* Ca1 La1 Zn4 [F-43m, no. 216]: PET-OMat-S (machine-learned potential) polycrystalline longitudinal elastic wave velocity vl 3.644 km/s, S-wave velocity of the polycrystalline material 1.957 km/s, Debye temperature from elastic constants 236.2 K
* Ti2VSi2Ge [Cmmm]: PBEsol polycrystalline longitudinal elastic wave velocity vl 6.321 km/s, S-wave velocity of the polycrystalline material 3.087 km/s, Debye temperature from elastic constants 427.8 K